formula, space group, case, theory, remark, result
Ga2AlNAs2, I-4m2, -, GGA-PBE, -, min. optical phonon freq. at Γ (imag. as negative) 76.02 cm-1
SiO2, No. 33, uniaxially strained by -0.8% along [001], BKS (force field), doubtful: it relaxed to a cell whose proportions differ from the given one's by over 8%, min. optical phonon freq. at Γ (imag. as negative) -54.44 cm-1
3R-MoSe2, No. 160, -, PET-MAD-S 1.6+D3(BJ) (machine-learned potential), -, min. optical phonon freq. at Γ (imag. as negative) 159.9 cm-1
PdCd3, No. 221, uniaxially strained by +3% along [001], vdW-DF2, -, min. optical phonon freq. at Γ (imag. as negative) 47.72 cm-1
bulk Janus 3R-MoSSe, -, uniaxially strained by +2% along [11-20], GFN1-xTB (tight binding), -, min. optical phonon freq. at Γ (imag. as negative) 163.6 cm-1
BaSr2MgGe2O8, P-3m1, on the lattice of BaSr2MgSi2O8, rigid-ion Morse (force field), -, min. optical phonon freq. at Γ (imag. as negative) -100.3 cm-1
Ga2O3, No. 160, lattice parameters set to Al2O3 values, PET-OMat-S+D3(BJ) (machine-learned potential), -, min. optical phonon freq. at Γ (imag. as negative) 126.9 cm-1
Bi2O2Se, No. 139, uniaxially strained by +4.5% along [001], PBE+D3(BJ), -, min. optical phonon freq. at Γ (imag. as negative) 39.64 cm-1
AgNbO3, Pm-3m, -, PET-OMat-S (machine-learned potential), -, min. optical phonon freq. at Γ (imag. as negative) -196.6 cm-1
2H-CuInO2, P63/mmc, +2.4% shear strain between [11-20] and [0001], r²SCAN, -, min. optical phonon freq. at Γ (imag. as negative) 37.71 cm-1
HfSiN2O, No. 9, -, LDA, -, min. optical phonon freq. at Γ (imag. as negative) 108.3 cm-1
B2NP, P-6m2, -, rev-vdW-DF2, -, min. optical phonon freq. at Γ (imag. as negative) -209.4 cm-1
HgSnS2, P4/mmm, -, PW91, -, min. optical phonon freq. at Γ (imag. as negative) 42.45 cm-1
ZrBrCl, No. 129, -, PET-OMat-S (machine-learned potential), -, min. optical phonon freq. at Γ (imag. as negative) 102.7 cm-1
GaAlPSb, No. 156, -, rVV10, -, min. optical phonon freq. at Γ (imag. as negative) 54.07 cm-1
trigonal K3NaSe2O8, -, uniaxially strained by -1.5% along [1-100], r²SCAN, -, min. optical phonon freq. at Γ (imag. as negative) 38.59 cm-1; mean clamped-ion dielectric constant 2.440; n∞ (orientational average) 1.562